gas-phase ligand-exchange reaction RuOF4 + Al(CH3)2Cl → RuOClF3 + Al(CH3)2F by ωB97X-D3(BJ) => Ru-Cl distance (new bond in the first product) 2.20 Å, Ru-Cl Mayer bond order (new bond in the first product) 1.06, Hirshfeld charge on the Ru in the first product 0.91 e, Al-F distance (new bond in the second product) 1.67 Å, Al-F Mayer bond order (new bond in the second product) 1.06, Hirshfeld charge on the Al in the second product 0.65 e
gas-phase ligand-exchange reaction RuH2Cl2 + AlH3 → RuH3Cl + AlH2Cl by ωB97X-D3(BJ) => Ru-Cl distance (reacting bond in the first reactant) 2.19 Å, Ru-Cl Mayer bond order (reacting bond in the first reactant) 1.07, Hirshfeld charge on the Ru in the first reactant 0.44 e, Al-H distance (reacting bond in the second reactant) 1.59 Å, Al-H Mayer bond order (reacting bond in the second reactant) 0.95, Hirshfeld charge on the Al in the second reactant 0.49 e
gas-phase protolysis Ru(MeCp)2 + HCl → Ru(MeCp)Cl + MeCpH, MeCpH: 1-methylcyclopentadiene by ωB97X-D3(BJ) => Ru-Cl distance (new bond in the first product) 2.26 Å, Ru-Cl Mayer bond order (new bond in the first product) 0.88, Hirshfeld charge on the Ru in the first product 0.32 e, H-C distance (new bond in the second product) 1.11 Å, H-C Mayer bond order (new bond in the second product) 0.92